Computed values

We ran PBE on Hf3NbO8 in P-4m2 and found that its mass density is 9.426 g/cc, its mean nearest-neighbor separation is 2.057 Å, its lattice constant a is 3.583 Å, its lattice constant c is 10.38 Å and its average Nb-site bond length (4 nearest neighbors) is 2.043 Å.